DFT results

NiCoPd2 [Fm-3m] (at 6 GPa) was studied in EAM (force field), where its volume per atom equals 13 Å^3/atom.
Within DFT (PBE), a two-dimensional (2D) nanosheet of As4P3Br3 (uniaxial strain εxx = +2.4%, x ∥ shortest lattice vector) is found to have a transverse in-plane strain ε_trans of -0.210 %.